Calculated properties

Calculations on TiN(111), with a full layer of O in the places of the next N, after adsorbing 12.9 Cl per nm² (cell area 0.93 nm²) with r²SCAN+rVV10 (remark: a rebuilt layer, which a real surface needn't reach; from a provisional projection) yield a mean ICOHP of the intact back bonds to N, O before the modification (surface Ti bonded to 1 Cl of the added atoms) of -3.49 eV and a mean ICOHP of the intact back bonds to N, O after the modification (surface Ti bonded to 1 Cl of the added atoms) of -3.35 eV.